* MoNiSi (space group F-43m, no. 216): SevenNet-l3i5 (machine-learned potential) (remark: without LO-TO splitting) highest zone-center phonon 412 cm-1